[PBE+D3(BJ)] CsICl2 in R-3m, S substituting for I, 1 in 8 (remark: doubtful: it includes the strain energy of another functional's geometry): ΔE_sub = 1.85 eV